Computed values

When an O vacancy with added H and F near the interface of Al2O3 on GaN(0001) (0.8 Å into the amorphous Al2O3 from interface 1, the Ga face, (0001), of GaN against Al2O3) is calculated with r²SCAN (remark: one site in one model; a lower structure may be missing; not checked against measurements), the ΔE of passivation with H2 and F2 molecular references at E_F = E_midgap(GaN), negative = exothermic is -5.31 eV and the passivation reaction energy (negative if exothermic) from HF (Fermi level at mid-gap of GaN) is -2.50 eV.